Simulation summary

* trigonal MoZrSe<sub>3</sub>Te (P3m1), (0001) biaxial strain, ε<sub>∥</sub> = +1%, ε<sub>⊥</sub> = 0: DFT-LDA density of states within about 0.2 eV of the Fermi energy 0.389 states/eV per atom, strain energy 1.458 meV/atom, average in-plane stress (tensile positive) 1.292 GPa
* tetragonal LiAuZr (I4mm), cell parameters taken from ZrAuCu: r²SCAN (remark: doubtful: the average over energy may be far from the value at the Fermi level itself, and can even change the other way) density of states within about 0.2 eV of the Fermi energy 0.456 states/eV per atom
* HfZrCoNi (Amm2), -1% biaxial strain in the (001) plane: HSE density of states within about 0.2 eV of the Fermi energy 0.598 states/eV per atom, average electron speed at the Fermi level 3.592 10⁵ m/s, strain energy 2.411 meV/atom, average in-plane stress (tensile positive) -2.368 GPa
* cubic Ni<sub>3</sub>Sb (Pm-3m): DFT-LDA density of states within about 0.2 eV of the Fermi energy 0.850 states/eV per atom, average electron speed at the Fermi level 2.866 10⁵ m/s, ħω_p (directional average) 4.311 eV, (ρλ)_avg over directions 8.256 10⁻¹⁶ Ω m²